The In_Sn–In_Sn pair in rutile tin(IV) oxide in P42/mnm (charge 0, spin 1, about Cs symmetry, nucleus: Sn with 6 O at 2.01 to 2.13 Å, 2.13 Å from the atom with the most spin) was studied in DD-PBE0 on HSE06 geometries (remark: the isotropic part lacks core polarization), where its ¹¹⁹Sn isotropic hyperfine parameter equals 74.6 MHz and its anisotropic part (A∥ − a)/2 of the ¹¹⁹Sn hyperfine interaction equals 3.18 MHz.
An O atom (bonded to 4 Zn at 1.97 to 2.07 Å) in a-InGaZnO (In:Ga:Zn = 1:3:6) (pristine structure from quench run 5) was studied in r²SCAN with semicore states (remark: such values missed their lab check; a learned potential made the glass), where its C_Q(¹⁷O) equals -2.96 MHz.
Within HSE06 on r²SCAN geometries, an In atom (neighbours O at 2.07, 2.19, 2.21, 2.24 and 2.31 Å; H at 1.80 Å; nearest metal Ga at 3.07 Å; 1.8 Å from the defect) at interstitial H (charge -1; as H on metal; nearest metals In at 1.8 Å, In at 1.9 Å, In at 2.9 Å, In at 3.2 Å and In at 3.3 Å) in amorphous In-Ga oxide (In:Ga = 3:1) (remark: such values missed their lab check, which had only other elements; a learned potential made the glass; usually not the lowest form at this charge) is found to have a ¹¹⁵In nuclear quadrupole coupling constant (C_Q) of 177 MHz and a quadrupole asymmetry parameter η of 0.44.
An O atom (neighbours Zn at 1.89 Å (which has 4 O), Zn at 1.96 Å (4 O), In at 2.11 Å (5 O)) in In-Zn-O in the amorphous phase (In:Zn at. ratio 1:1) (melt-quench model no. 7, without defects, 1 eV smearing, energy calibration from the experimental ZnO peak position) was studied in r²SCAN with half a core hole (remark: not checked against measurements; a learned potential made the glass), where its peak absorption cross section at the oxygen K edge (1st peak out of 2) equals 1.00 Mb and its X-ray absorption cross-section σ at the 2nd of 2 O K-edge peaks equals 0.52 Mb.
Within HSE, the W_Hf–La_Hf pair in hafnium zirconate in Pc (polar orthorhombic phase, Hf and Zr in alternate (001) planes, charge -2, spin 3/2, about C1 symmetry, nucleus: O with 1 Hf at 2.01 Å and 2 Zr at 2.02 to 2.15 Å, 2.91 Å from the atom with the most spin) is found to have an isotropic part of the ¹⁷O hyperfine tensor of -6.79 MHz, an axial component of the ¹⁷O hyperfine tensor, (A∥ − A_iso)/2 of -0.77 MHz, a nuclear quadrupole coupling constant of ¹⁷O of -0.93 MHz, a η of 0.76, a N↑ − N↓ in the atom's Voronoi cell of 0.028 electrons and a site-projected net spin of s character (PAW sphere) of 0.002 electrons.
O interstitial near the amorphous HfO2/amorphous SiO2 interface (5.0 Å inward from interface 1 in amorphous SiO2, bonded to 1 O + 1 Si at q = 0 and to 2 Si at q = -2) was studied in HSE (remark: one site in one model; shallow levels aren't counted), where its preferred charge state for a Fermi level at the valence band top of amorphous HfO2 equals 0.00 e and its charge state of lowest formation energy at the conduction band minimum of amorphous HfO2 equals -2 e.
Within LAK + Landauer transport, Si solute at the Σ19(116)[1-10] symmetric tilt GB in bcc W (substitutional (W replaced), solute loading 3.23 atoms per nm²) (remark: the same calculation in r2SCAN missed its lab check on pure metals' clean boundaries; the functionals differ widely on the added resistance; may not be converged) is found to have a Δγ_GB (specific resistance change from the clean GB) of -0.040 fΩ m², a specific resistance of 1.53 fΩ m², a mean reflection coefficient for electrons of 54.1 % and a specific Landauer conductance (per unit area) of 0.3543 ×10¹⁵ S/m².
the aqueous conversion of [Ge(C2H4O2)(OH)(H2O)]⁺ (distorted trigonal pyramidal, singlet, ligand bound by 1 carboxyl O, protonated at carboxyl O) to [Ge(C2H4O2)(OH)(H2O)2]⁺ (seesaw, singlet, ligand bound by 1 carboxyl O, protonated at carboxyl O) (balanced by liquid water; ligand, in any protonation state: acetate) was studied in LC-ωPBE-D3(BJ)/SMD//B3LYP-D4 with no outer waters (remark: not checked against measurements), where its standard free energy change ΔG° at 25 °C equals 16.3 kJ mol⁻¹.
dissociation of adsorbed CH3CH(CH3)CH3 into CH3CH(CH2)CH3* and H* on Al-terminated NiAl(100) was studied in rev-vdW-DF2 (remark: not checked against measurements), where its energy of reaction with all species adsorbed separately equals -0.56 eV.
Within transition-state theory on r²SCAN+rVV10, the reaction AlCl2* → AlCl* + Cl* (decomposition of an adsorbed fragment; the group's Cl moves to a surface Si atom that is three or more bonds from its site) at neighbouring atoms of two dimers in one row (Si-AlCl2 and Si-Cl) on otherwise clean 2×1-reconstructed Si(001) surface (periodic cell with a 2.36 nm² cross section) (remark: this method missed its lab check on barriers; a higher saddle may lie on the way; the surface rearranged as it relaxed) is found to have a log₁₀[k(400 °C)/s⁻¹] for the barrier-crossing step of 11.1, a log₁₀[k(600 °C)/s⁻¹] for the barrier-crossing step of 11.3, a log₁₀[k(800 °C)/s⁻¹] for the barrier-crossing step of 11.4 and a log₁₀[k(1000 °C)/s⁻¹] for the barrier-crossing step of 11.5.
An In atom (bonded to 6 O; to 5 O without the defect; 2.93 Å from the defect) at interstitial H (charge -1; as a hydroxyl; nearest metals In at 2.4 Å, In at 2.5 Å, In at 2.7 Å, In at 2.9 Å and In at 2.9 Å) in In2O3 (amorphous) was studied in r²SCAN (remark: such values missed their lab check, which had only other elements; a learned potential made the glass; it may ionize in a larger cell; metals trap two of the electrons, and in HSE06 such forms are almost never as stable as charge +1; includes a lasting rearrangement of the glass), where its ¹¹⁵In nuclear quadrupole coupling constant (C_Q) equals 155 MHz and its quadrupole asymmetry parameter η equals 0.18.
Within r²SCAN+rVV10, the etch step *Ga + *OH + HBr(g) → *Ga-Br + H2O(g) (HBr turning OH into H2O) on hydroxylated β-Ga2O3(010) with 5.8 terminal and 5.8 bridging OH per nm² (periodic slab with a lateral area of 1.37 nm²) (remark: not checked against measurements) is found to have an E_ads of the reactant (negative if bound) of -0.44 eV, a reaction energy from separated reactants to separated products of -0.07 eV, an overall reaction energy at the best site identified (reactants and products both separated) of -0.72 eV and a final-state energy relative to the separated reactants (products still adsorbed) of -1.48 eV.
the Cu(111)/bcc Ta(110) CSL heterointerface containing Ga (substituting on the most compressed Cu site, solute coverage 1 atom/0.78 nm², coincidence of 14:10 surface cells, twist angle 10.2°, in-plane strain in Ta of 3.1% and -2.7%) was studied in r²SCAN (remark: not checked against measurements; an idealized interface, with no sites tried inside the Ta), where its dopant or impurity segregation energy, bulk Cu substitutional site as zero (negative if trapped) equals 0.04 eV.
Within r²SCAN+rVV10, the reaction O-Ta(NMe2)4* + H2S → O-Ta(NMe2)3(SH)* + HNMe2 (co-reactant's ligand exchange; following O-H* + Ta(NMe2)5 → O-Ta(NMe2)4* + HNMe2; the grafted Ta is bonded to one O of the surface) on α-cristobalite SiO2(101) with 4.9 single silanols per nm² (1.63 nm² cell) is found to have a zero-point vibrational energy (ZPVE) correction to the barrier from the adsorbed state of -0.02 eV, a ZPE contribution to the barrier height measured from the separated reactants of 0.03 eV, a zero-point correction to the adsorption energy of the unreacted molecule of 0.05 eV and a ZPE(separated products) − ZPE(separated reactants) of 0.12 eV.
The reaction Si-H + NH3 → Si-NH2 + H2 of one molecule with one Si-H bond in hydrogenated amorphous silicon, with 10% H (modelled as H12Si108) (at one 1.5 Å bond picked for a low transition state, with the attacked Si bonded to H at 1.50, Si at 2.32, Si at 2.36 and Si at 2.37 Å, and the leaving H to 1 Si) was studied in r²SCAN+rVV10 (remark: barely checked against measurements; a learned potential made the glass; probably about 0.2 eV too low, to judge by coupled cluster on molecules; the highest of 2 saddles), where its barrier to reaction from the molecule's energetically most favourable state beside the bond equals 0.81 eV.
gaseous PdMe2(PMe3) (name: dimethyl(trimethylphosphine)palladium) was studied in ωB97X-D3(BJ), where its zero-point energy equals 5.102 eV.
H interstitial in amorphous In-Ga-Zn-O (In:Ga:Zn = 5:1:6) (162-atom supercell, sample 5) was studied in HISS + transition-state theory with r²SCAN prefactors (remark: a learned potential made the glass; the activation energy is too high, to judge by measurements), where its log10 of the defect diffusion coefficient in cm²/s for charge state +1 at 100 °C equals -16.1.
An Os_Ti center in rutile titanium(IV) oxide in P42/mnm (spin state with total moment 3 μB for defect charge +1 and 2 μB for defect charge 0) was studied in r²SCAN (remark: depends on the cell's size; such values missed their lab check), where its relaxation energy in charge state +1, from the equilibrium geometry of charge state 0 equals 0.83 eV, its Huang–Rhys factor in charge state +1, starting from the geometry of charge state 0 equals 19, its effective phonon energy ħΩ in charge state +1, along the +1/0 configuration coordinate equals 36 meV and its effective phonon energy ħΩ in charge state 0, along the +1/0 configuration coordinate equals 33 meV.
Within HISS, Sr on Hf's site in HfO2 in Pca21 (net spin 1 μB at charge -1 and 0 μB at charge -2) (remark: one charge is never the lowest (negative U); such barriers missed their lab check, and real ones can be far lower) is found to have a classical electron trapping barrier from configuration-coordinate potential energy curves, defect charge -1 before capture of 1.68 eV, an electron capture barrier from Marcus theory (initial charge state -1) of 2.30 eV and a Marcus hole-capture barrier, q = -2 of 0.00 eV.
the surface reaction AlI2* + CuCl* → AlClI2* + Cu* on an Al/Cu-terminated θ-CuAl2(101) slab was studied in RPBE//rev-vdW-DF2 (remark: the saddle is only one stage's, and another may be higher; DFT didn't follow the whole path), where its E_a relative to separately adsorbed reactants equals 0.17 eV.
An O atom (bonded to 4 Zn; 3.47 Å from the defect) at interstitial H (charge +1; as a hydroxyl; nearest metals Zn at 2.3 Å, Zn at 2.3 Å, Zn at 2.4 Å, Zn at 2.6 Å and Zn at 2.9 Å) in amorphous Ga-Zn oxide (Ga:Zn = 1:5) was studied in r²SCAN (remark: not checked against measurements; a learned potential made the glass; without the cell's charged background, about 0.2 eV higher per unit of positive charge; with the core hole its sign may differ), where its O 1s binding energy shift in the initial-state approximation, relative to the O mean in the pristine film equals 0.10 eV and its O 1s binding energy shift without final-state effects, relative to the same atom in the absence of the defect equals 0.07 eV.
Within r²SCAN, the V_Al–Br complex in gold dialuminide in Fm-3m (Br with 4 Au and 6 Al neighbors) (remark: not checked against measurements; the lowest interstitial has a host atom off its site, which may take a high barrier to reach; in the undisturbed crystal it would dissolve less, bind to vacancies much more strongly and perhaps move faster) is found to have an E_b of interstitial Br to the vacancy (no ZPE, E_b > 0 for attraction) of 2.54 eV and an E_bind(Br_i–vacancy) incl. ZPE (attraction positive) of 2.54 eV.
Within PBEsol ΔSCF on r²SCAN+rVV10 geometries, an N atom (bonded to 2 C and Si, and to Si of the surface; N-C 1.51 to 1.52 Å, N-Si 1.93 Å, N-surface Si 1.86 Å) of intact adsorbed SiH2(NEt2)2 on pristine β-Si3N4(0001) (surface concentration Γ = 0.67 nm⁻²) (remark: its lab check passed, but had no case like this; the surface is metastable, as it has a lower form; partly dissociated, with a bond stretched by over 18%; at best metastable, as a reacted form is lower) is found to have a binding energy E_b of the nitrogen 1s level with respect to the vacuum level of the surface without adsorbates (calibrated to one measured line) of 405.28 eV and a N 1s core-level shift with respect to the substrate line of 2.47 eV.
An O atom (bonded to 1 In and 3 Zn; 3.73 Å from the defect) at an O vacancy with one H 3.4 Å away (charge -1; as H on metal; the missing O was bonded to 4 Zn; the metals nearest to the vacant site are In at 1.8 Å, Zn at 1.9 Å, Zn at 1.9 Å, Zn at 2.7 Å and Zn at 3.1 Å) in In-Zn-O in the amorphous phase (In:Zn at. ratio 1:3) was studied in LAK on r²SCAN geometries (remark: such values missed their lab check; a learned potential made the glass; it may ionize in a larger cell; metals trap two of the electrons, and in HSE06 such forms are almost never as stable as charge +1), where its C_Q(¹⁷O) equals 2.41 MHz.